PBEsol+D3(BJ) predicts that a (010)-oriented InGa3AlP5 surface (space group Cm) (7.8 Å thick film) (remark: doubtful: it includes the strain energy of another functional's geometry) has a surface energy γ of 1.10 J m⁻².
DFT (LDA) gives the (001) surface of RhSb2 (space group P21/c) (12.0 Å film) (remark: doubtful: it includes the strain energy of another functional's geometry) a surface energy γ of 1.06 J m⁻².
vdW-DF2 predicts that a (001)-oriented strontium nitride fluoride surface (space group Fd-3m) (7.9 Å thick film) (remark: doubtful: it includes the strain energy of another functional's geometry) has a surface energy γ of 0.53 J m⁻².
HSEsol gives a (110)-oriented Ti5Rh4Pt surface (space group P4/mmm) (6.1 Å thick film) (remark: doubtful: it includes the strain energy of another functional's geometry) a surface energy γ of 2.24 J m⁻².
r2SCAN+SOC predicts that a (110)-oriented Mg2La3In surface (space group P4/mmm) (13.8 Å thick film) has a surface energy γ of 0.79 J m⁻².
r2SCAN+rVV10 predicts that a (10-11)-oriented CuGaSn surface (space group R-3m) (11.0 Å thick film) has a surface energy γ of 1.02 J m⁻².
DFT-HSE06 predicts that a (100)-oriented ordered MgS0.8Se0.2 surface (space group I4/mmm) (3.7 Å thick film) has a surface energy γ of 0.64 J m⁻².
DFT-r2SCAN gives a (11-20)-oriented SrIrZnSn surface (space group R3m) (4.4 Å thick film) a surface energy γ of 0.90 J m⁻².